DFT results

polar Pca2₁ phase of ZrO2 with 6.25 cat.% Ce, σ = 0, Zr30Ce2O64 SQS (one configuration), homogeneous P reversal through P4_2/nmc; DFT (PBEsol) (remark: the same calculation in r2SCAN+rVV10 missed its lab check; real films switch at far lower fields); intrinsic E_c from the steepest slope of the path (forward): 8.6 MV/cm; intrinsic E_c from the steepest slope of the path (backward): 8.4 MV/cm
hydroxylated m-ZrO2(-111) surface (4.5 bridging OH/nm²), reaction [C4H10O3P]H* + MoO2Cl2 → [C4H10O3P]MoO2Cl* + HCl at a full inhibitor layer of butylphosphonic acid (bound by BuPO3H2 + OH* → PC4H10O3* + H2O; 4.5 per nm²), cell footprint 1.33 nm²; optB88-vdW//r2SCAN+rVV10 (remark: not checked against measurements; an unconfirmed saddle; the reference layer relaxed to a lower form); saddle-point energy relative to the isolated reactants: 0.24 eV; transition-state energy relative to the adsorbed state: 0.89 eV
adsorbed N2H4 on β-phase Mo2N(001) with a mixed Mo–N termination; rev-vdW-DF2 (remark: this method missed its lab check on binding energies); ΔG_ads (harmonic approximation, 200 °C, 10 Pa): -0.50 eV; ΔG_ads (harmonic approximation, 300 °C, 10 Pa): -0.24 eV; ΔG_ads (harmonic approximation, 400 °C, 10 Pa): 0.02 eV
Au adatom on freestanding monolayer 1T-ZrSe2; dielectric-dependent range-separated hybrid r2SCAN (remark: such values missed their lab check); (+/0) level relative to the valence band maximum: 1.21 eV; (+/0) level's depth below the conduction band minimum: 0.61 eV; ε(+1/0) vs. vacuum: -5.29 eV; (0/−) level relative to the valence band maximum: 1.43 eV; (0/−) level's depth below the conduction band minimum: 0.40 eV; ε(0/-1) vs. vacuum: -5.07 eV
4H-SiC(0001), with one OH on each top Si atom, ordered monolayer of the silanetriol C8H20O3Si (O-H* + R-Si(OH)3 → O-Si(OH)2R* + H2O, R = octyl), molecular coverage 4.07 nm⁻², 1 per periodic cell; rev-vdW-DF2 (remark: on the hexagonally stacked one of this polytype's two terraces; the silanes aren't cross-linked); no. of gauche bonds in tails: 0 per cell; number of adsorbate–surface bonds averaged over the molecules: 1 per molecule; adsorbate silicon to surface oxygen bond length: 1.65 Å
scission of surface-bound CHCN into surface-bound CH and CN on Cu(111); RPBE//rev-vdW-DF2 (remark: not checked against measurements); reaction energy relative to isolated adsorbed species, without coadsorbate interactions: 0.48 eV
HfN (Fm-3m), interstitial Ag (Ag_i) diffusion; optB86b-vdW on r2SCAN geometries (remark: not checked against measurements); migration barrier in all three dimensions: 1.86 eV; dissolution energy of Ag at the rate-limiting saddle point (reference: bulk silver): 12.62 eV; E_int − E_min, with E_int for the true interstitial and E_min for the lowest-energy form, on a host site: 1.42 eV; migration barrier for purely interstitial diffusion, without occupying a host lattice site: 0.44 eV
V_O near the a-HfO2/a-SiO2 interface, 0.8 Å into the amorphous SiO2 from interface 1, total charge +1, reaction: H in the O vacancy → the vacancy + H on a nearby anion; hybrid DFT (HSE06) (remark: one path at one site in one model; not checked against measurements); forward energy barrier: 1.12 eV; E_TS − E_FS: 1.79 eV; reaction energy: -0.66 eV
amorphous SiO2 with 4.1 OH per nm², reaction [C5H7O2]* + MoF6 → F* + [C5H7O2]MoF5* at a full inhibitor layer of acetylacetone (enol) (bound by Hacac → C5H7O2* + H*; 0.7 per nm²), 1.45 nm² cell; HSE06-D3(BJ)//r2SCAN+rVV10 (remark: not checked against measurements; a product has no bond to the surface, and might desorb; one patch of a glass that a learned potential made; other bonds change too; the slab has a lower form); adsorbed-product state energy with respect to the isolated reactants: -0.97 eV
amorphous-phase InGaZnO4, Zn atom (bonded to 4 O; 3.55 Å from the defect) at an O vacancy holding one H (charge +1; as H on metal; the missing O was bonded to 1 Ga and 2 Zn; nearest metals Zn at 1.8 Å, Zn at 2.6 Å, Ga at 3.5 Å, Zn at 3.6 Å and Zn at 3.6 Å); LAK on r2SCAN geometries (remark: such values missed their lab check; a learned potential made the glass; includes a lasting rearrangement of the glass); ⁶⁷Zn quadrupole coupling C_Q (eQV_zz/h): 37.8 MHz
gas-phase dissociative electron attachment e⁻ + MoCp(OMe)2 → MoCp(OMe) + OCH3⁻; ωB97M-V//ωB97X-D3(BJ) (remark: not checked against measurements); E_th (thermochemical, 0 K): 1.80 eV
α-GeSe (Pnma), Na substitutional on Ge, each chemical potential set to the energy per atom of the pure element; r2SCAN+rVV10 with HSE06 band edges (remark: not checked against measurements); defect formation energy at mid-gap: -1.77 eV; thermodynamically stable charge state at E_F = E_VBM + E_g/2: -1 e
the reaction CCH2CH2C* → CCH2CHC* + H* on Ru(0001); r2SCAN+rVV10//rev-vdW-DF2 (remark: not checked against measurements); reaction energy relative to isolated adsorbed species, without coadsorbate interactions: -0.31 eV
a-InGaZnO (In:Ga:Zn = 2:3:1), O atom (bonded to 2 In and 2 Ga; 3.59 Å from the defect) at interstitial H (charge -1; as a hydroxyl; nearest metals Zn at 2.5 Å, Ga at 2.6 Å, In at 2.8 Å, In at 2.9 Å and In at 3.0 Å); DFT (r2SCAN) (remark: not checked against measurements; a learned potential made the glass; metals trap two of the electrons, and in HSE06 such forms are almost never as stable as charge +1; includes a lasting rearrangement of the glass; without the cell's charged background, about 0.2 eV higher per unit of positive charge; with the core hole its sign may differ); initial-state ΔBE(O 1s) vs. the O mean in the defect-free film: -0.08 eV; initial-state oxygen 1s core-electron binding energy minus that of the same atom without the defect: 0.16 eV
an isolated pair of neutral Cl and Mn atoms, lowest electronic state found, relative to the separate atoms; scalar-relativistic CCSD(T) (remark: not checked against measurements); interatomic potential energy U(r) at r = 0.5 Å: 852.0 eV; interatomic potential energy U(r) at r = 0.6 Å: 498.2 eV; interatomic potential energy U(r) at r = 0.7 Å: 293.3 eV; interatomic potential energy U(r) at r = 0.8 Å: 169.3 eV; interatomic potential energy U(r) at r = 0.9 Å: 102.3 eV; interatomic potential energy U(r) at r = 1 Å: 66.04 eV
gas-phase reaction GaH2(OMe) → GaH3 + HCHO; ωB97M(2)//PBE0-D3(BJ) (remark: not checked against measurements); ΔH_rxn at 298 K: 151.2 kJ mol⁻¹
OH- and H-passivated Si(100)-2×1 (one of each per dimer, OH lining one side of the row and H the other), O atom (bonded to Mo; one of 2 alike) of intact adsorbed MoO2Cl2, adsorbate coverage of 0.85 per nm²; HSE06 ΔSCF on r2SCAN+rVV10 geometries (remark: not checked against measurements; at best metastable, as a reacted form is lower; less sure, as electrons probably drifted into a level that the hole pulls down); ΔBE(O 1s) vs. O bonded to Mo in MoO2Cl2(g): -3.03 eV
β-Ga2O3, C interstitial defect, net spin moment: 1 μB for charge +3, 0 μB for charge +2, metastable defect configuration for charge +2; HISS + one-dimensional multiphonon theory with HSE06 coupling (remark: one charge is never the lowest (negative U); a lower electronic state was found; one vibration describes it poorly; near or past the s-wave limit, so it only shows fast capture; such values missed their lab check badly, and real capture can be far faster); direct NMP electron capture cross section, 300 K, charge state +3: 1.1e-11 cm²
hydrogenated amorphous silicon nitride (SiN:H) with 20% H (modelled as Si44N62H26), reaction Si-H + H2O → Si-OH + H2 of one molecule with one Si-H bond, at one 1.48 Å bond picked as typical, with the attacked Si bonded to H at 1.48, N at 1.74, N at 1.75 and N at 1.78 Å, and the leaving H to 1 Si; r2SCAN+rVV10 (remark: the glass is a bond-switching model); ZPVE contribution to the reactant-complex energy (w.r.t. the infinitely separated molecule and glass): 0.08 eV; zero-point energy correction to the transition-state energy relative to the free gas and the empty glass: -0.04 eV; ZPE correction to the reaction energy (relative to the free gas and the empty glass, by-product removed to the gas phase): -0.15 eV
the reaction TiCl4(g) + 7/3 Al(CH3)3(g) + 7/2 H2(g) → TiAl(s) + 4/3 AlCl3(g) + 7 CH4(g); ωB97M-V with measured sublimation enthalpies and rev-vdW-DF2's formation energy of the solid (remark: this method missed its lab check); reaction enthalpy at 298 K: -5.23 eV
TiN (Fm-3m), A step (close-packed, with a square microfacet) on the N-ended (111) surface, unreconstructed, one layer high, from the vicinal (113) surface with terraces 4.3 Å wide, second lowest-energy edge termination in PBEsol at midway chemical potentials, whose least coordinated atom is Ti with 3 neighbours, with 1.3 fewer N atoms per period than the crystal and its terraces would have; DFT (PBEsol) (remark: the same calculation in r2SCAN+rVV10 missed its lab check; the unreconstructed terrace may be unstable against steps); step formation energy per period at chemical potentials midway between the elemental limits: -363 meV; step formation energy β per unit length (chemical potentials halfway between the elemental limits): -121.8 meV/Å; E_step per period (Ti-rich, μ_Ti = μ of pure Ti): -2954 meV; E_step per period (N-rich, μ_N = μ of pure N): 2229 meV
the gas-phase dissociative electron attachment e⁻ + ZrF(OH)3 → ZrF(OH)2 + OH⁻; B2GP-PLYP-D3(BJ)//ωB97X-D3(BJ) (remark: not checked against measurements); E_th (thermochemical, 0 K): 3.72 eV
a-Ga-Zn-O (cation ratio Ga:Zn = 2:1), Ga atom (bonded to 4 O; 2.37 Å from the defect) at interstitial H (charge -1; as a hydroxyl; nearest metals Ga at 2.4 Å, Zn at 2.4 Å, Ga at 2.7 Å, Ga at 2.9 Å and Ga at 2.9 Å); DFT (r2SCAN) (remark: such values missed their lab check; a learned potential made the glass; metals trap two of the electrons, and in HSE06 such forms are almost never as stable as charge +1; includes a lasting rearrangement of the glass); C_Q(⁷¹Ga): 16.6 MHz; quadrupole asymmetry parameter η: 0.78
a-InGaZnO (In:Ga:Zn = 1:1:4), O atom (bonded to 3 In and 1 Zn; 2.93 Å from the defect) at interstitial H (charge -1; as H on metal; nearest metals In at 1.8 Å, In at 2.0 Å, Zn at 3.0 Å, Zn at 3.0 Å and Zn at 3.2 Å); DFT (r2SCAN) (remark: not checked against measurements; a learned potential made the glass; usually not the lowest form at this charge; includes a lasting rearrangement of the glass; without the cell's charged background, about 0.2 eV higher per unit of positive charge; with the core hole its sign may differ); initial-state ΔBE(O 1s) vs. the O mean in the defect-free film: -0.29 eV; initial-state oxygen 1s core-electron binding energy minus that of the same atom without the defect: 0.02 eV
TiSi2 (Fddd), Co substitutional on Ti, axes labelled so that c > b > a; DFT (r2SCAN); relaxation volume in a 192-site supercell: -7.9 Å^3; minimum interatomic distance between the defect atom and Si: 2.47 Å; Q_Bader(Co), defect atom: -0.17 e
H-terminated Si(110) except at the reaction site, reaction SiHCl3(g) → SiHCl2* + Cl* (dissociative adsorption) at two bonded surface atoms (bare Ge and bare Ge), cell cross-section 1.25 nm² parallel to the surface; HSE06-D3(BJ)//r2SCAN+rVV10 (remark: r2SCAN+rVV10 missed its lab check on barriers); forward reaction barrier from the adsorbed state: 0.44 eV; energy of the transition state above the separated reactants: -0.08 eV; energy barrier of the reverse step: 1.77 eV; maximum uphill energy along the reaction pathway, from any state to any later one: 0.44 eV
InN (P63mc), slip by 1/3[1-100] on (0001), in the glide set, under 2% compressive biaxial strain in the plane; PBEsol on r2SCAN geometries (remark: not checked against measurements); unstable stacking fault energy γ_usf with relaxation only normal to the slip plane: 1493 mJ/m²; GSFE at full slip (normal relaxation only): 54.5 mJ/m²
amorphous In-Ga-Zn oxide (In:Ga:Zn = 5:1:3), O atom (bonded to 2 In and 2 Zn at 1.99 to 2.20 Å), defect-free, quenched sample 3; r2SCAN with semicore states (remark: such values missed their lab check; a learned potential made the glass); nuclear quadrupole coupling constant C_Q of ¹⁷O: -1.63 MHz
amorphous-phase In2O3, O atom (bonded to 4 In at 2.09 to 2.16 Å), pristine, quenched model 4; HSE06 on r2SCAN geometries (remark: such values missed their lab check; a learned potential made the glass); nuclear quadrupole coupling constant C_Q of ¹⁷O: 1.63 MHz
F-decorated MoS2 single layer, 5.7 F adatoms per nm², simulation cell with a 1.40 nm² cross-section parallel to the surface; r2SCAN+rVV10 (remark: a rebuilt layer, which a real surface needn't reach; its electronic state is in doubt); vacuum-referenced valence-band maximum (VBM) of the slab: -6.33 eV; conduction band minimum of the slab relative to vacuum: -6.05 eV
one Li atom on free-standing graphene with a divacancy whose 4 rim atoms are replaced by N; rev-vdW-DF2 on r2SCAN+rVV10 geometries (remark: the same calculation in r2SCAN+rVV10 missed its lab check); binding energy at the most stable site, relative to the free atom (positive = bound): 5.11 eV; energy of the lowest-energy site referenced to the adatom on the pristine sheet: -3.80 eV
isolated neutral C–Ca atom pair, lowest unrestricted SCF solution located; scalar-relativistic CCSD(T) (remark: unlike r2SCAN's); N_α − N_β at R = 0.15 Å: 2; N_α − N_β at R = 1.8 Å: 4